First-principles data

Q: What does HSE06 give for AuKRbAs [P2_1/m]?
A: The Au-site bond length averaged over the 2 nearest neighbours is 2.501 Å.